DFT results

r2SCAN+rVV10 gives Fe_3 adsorbed on F-covered α-cristobalite SiO$_2$(101) (4.9 F/nm²) (most stable three-dimensional or standing geometry) a shortest Fe-Fe distance in the cluster of 2.23 Å, a shortest distance to a surface O atom of 2.02 Å, a total Bader charge of the cluster of 1.02 e, a cluster net spin magnetic moment from Hirshfeld analysis of 9.8 μ_B and a cluster–support adhesion energy, E$_{adh}$ (gas-phase cluster fixed in the adsorbed geometry as reference, positive for binding) of 0.95 eV.